Calculated properties

formula	case	functional	mean d_Hf-O to the surface prior to the kick [Å]	mean d_F-Hf to the surface prior to the kick [Å]	group-internal mean Hf–F bond length, pre-kick [Å]	Q_Bader(group) before recoil [e]	QTAIM charge of the kicked Hf atom prior to the kick [e]	mean partial charge from Bader analysis on the hafnium attached to it before momentum transfer [e]
reconstructed bare monoclinic HfO2(001) with O then replaced by 2 F at 5.7 per nm²	recoil ejection of HfF4 from the surface, kick along the outward normal to the group HfF4 as a whole with ligands that it shared with its neighbours, which has 3 Hf-O and 3 F-Hf bonds to the surface and whose Hf lies 1.69 Å below the highest atom, 1.06 nm² cell at 0 K	DFT-r2SCAN	2.23	2.08	2.02	-0.11	2.74	2.68